DFT results

We ran ωB97M-V//r2SCAN+rVV10 on the reaction Si-H* + Ru(EtCp)2 → Si-Ru(EtCp)* + EtCpH (Ru(EtCp)2 = bis(ethylcyclopentadienyl)ruthenium) at a full inhibitor layer of (dimethylamino)trimethylsilane (bound by SiMe3(NMe2) + H* → SiC3H9* + C2H7N; 3.4 per nm²) on Si(100)-(2×1) with one Si–OH and one Si–H per dimer and all Si–OH sites along the same edge of the row (A = 1.18 nm² per cell) (remark: not checked against measurements; crowded by its periodic images; from a constrained structure, not a true saddle) and found that its activation energy from the adsorbed state is 7.87 eV.

We ran RPBE//r2SCAN+rVV10 on the reaction N-AlMe(OiPr)* + NH3 → N-Al(NH2)(OiPr)* + CH4 (co-reactant's ligand exchange; following N-H* + AlMe2(OiPr) → N-AlMe(OiPr)* + CH4; the grafted Al is bonded to one N and two NH2 of the surface) on β-Si₃N₄(0001) substrate with reactive-site densities of 6.0 NH₂/nm² and 6.0 NH/nm² (A = 1.50 nm² per surface cell) (remark: r2SCAN+rVV10 missed its lab check on barriers; a lower path may exist) and found that its activation barrier relative to the adsorbed state is 0.82 eV, its ΔE‡ measured from the infinitely separated reactants is 0.76 eV, its reverse barrier from an intermediate is 1.69 eV and its overall reaction barrier, maximum energy rise from any state to a subsequent state, including product desorption is 1.22 eV.

When the reaction O-H* + Ru(acac)3 → O-Ru(acac)2* + Hacac (Ru(acac)3 = tris(acetylacetonato)ruthenium) at a full inhibitor layer of acetic acid (bound by AcOH + OH* → C2H3O2* + H2O; 0.7 per nm²) on methylated a-SiO₂ slab modeling SiOCH, bearing 2.8 Si-CH₃ groups and 1.4 OH groups per nm² (A = 1.45 nm² per cell) is calculated with r2SCAN+rVV10 (remark: not checked against measurements; crowded by its periodic images; one patch of a glass that a learned potential made; the slab may have a lower form), the activation energy from the adsorbed state is 2.35 eV.

We ran rev-vdW-DF2//r2SCAN+rVV10 on the reaction MoCl5 → MoCl4(NH)* + Cl* (in which its Mo-Cl bond parts, with what it took from the surface in brackets) on AlN(0001) with 75% of the surface Al atoms bearing NH₂ and 25% bearing NH₃ (A = 1.00 nm² per cell) (remark: r2SCAN+rVV10 missed its lab check on barriers; includes a surface proton's move; other bonds change too; the polar slab has an unscreened field) and found that its activation energy from the adsorbed state is 1.47 eV.